First-principles data

- ordered Sr₀.₂₅Ca₀.₇₅O [No. 65], temperature: 600, mass of: Sr, mass: 40.1: Boltzmann equation in r²SCAN, with Sr's mass set to 40.1 share of the lattice thermal conductivity that is tunnelling between modes at 600 K by the Boltzmann equation in r2SCAN, with one element's mass changed 11.84 %, share of the heat-carrying phonons' scattering that is by four-phonon collisions at 600 K by the Boltzmann equation in r2SCAN, with one element's mass changed 17.9 %, free path beyond which half of the heat is carried at 600 K by the Boltzmann equation in r2SCAN, with one element's mass changed 14.5 nm, lattice thermal conductivity along a at 600 K by the Boltzmann equation in r2SCAN, with one element's mass changed 5.29 W/(m K), lattice thermal conductivity along b at 600 K by the Boltzmann equation in r2SCAN, with one element's mass changed 5.69 W/(m K), lattice thermal conductivity along c at 600 K by the Boltzmann equation in r2SCAN, with one element's mass changed 5.76 W/(m K)